With transition-state theory on PBEsol with r2SCAN+rVV10's prefactor, we obtain for one adsorbed Au atom on a (110)-oriented Cu substrate compressed by 1.5% along both in-plane directions (remark: not checked against measurements) a rate per path of hopping in the second easiest direction (25 °C) of 6.8e-07 s⁻¹, a rate per path of hopping in the second easiest direction (100 °C) of 0.0036 s⁻¹, a rate per path of hopping in the second easiest direction (250 °C) of 63 s⁻¹ and a rate per path of hopping in the second easiest direction (400 °C) of 14000 s⁻¹.